At the r2SCAN+rVV10 level, a film of Ti (10-11) on MgO2H2 (0001) shows a shortest distance across of 2.10 Å and an interface dipole of 3.85 eV. According to r2SCAN+rVV10, a film of Ba3SiO5 (112) on Cu2O (110) has a shortest distance across of 1.79 Å. According to r2SCAN+rVV10, a film of Ag (100) on PbBrF (001) has a shortest distance across of 3.08 Å and an interface dipole of 0.0616 eV. At the r2SCAN+rVV10 level, a film of TaN (10-10) (P-6m2) on MgO (100), lattice match 2 shows a shortest distance across of 2.75 Å and an interface dipole of 0.328 eV. According to r2SCAN+rVV10, a film of monoclinic MoTe2 (001) on ZnSnF6 (01-12) has a shortest distance across of 2.90 Å and an interface dipole of -1.17 eV. At the r2SCAN+rVV10 level, a film of Au (110) on SnO2 (100), lattice match 2 shows a shortest distance across of 2.21 Å and an interface dipole of -1.11 eV. At the r2SCAN+rVV10 level, a film of hexagonal NbN (10-10) on TiO2 (100) (P42/mnm) shows a shortest distance across of 2.03 Å and an interface dipole of -0.867 eV. At the r2SCAN+rVV10 level, a film of Li2S (110) on cubic PbTiO3 (110) shows a shortest distance across of 1.91 Å and an interface dipole of 0.827 eV. At the r2SCAN+rVV10 level, Fm-3m LaMg3(100) on Fm-3m CaO(100), fit 2 shows a shortest distance across of 2.08 Å and an interface dipole of 2.12 eV. At the r2SCAN+rVV10 level, P4/nmm WO3(001) on F-43m AlP(100) shows a shortest distance across of 1.85 Å. According to r2SCAN+rVV10, a film of Cu3Sn (021) on Li3As (0001) has a shortest distance across of 2.30 Å and an interface dipole of 1.90 eV. According to r2SCAN+rVV10, a film of Ru5Si3 (100) on AlN (10-10) has a shortest distance across of 1.76 Å and an interface dipole of 0.264 eV.